Computed values

| compound | symmetry | method | calculated smallest direct gap [eV] |
|---|---|---|---|
| HfOHI | R-3m | B1WC | 3.551 |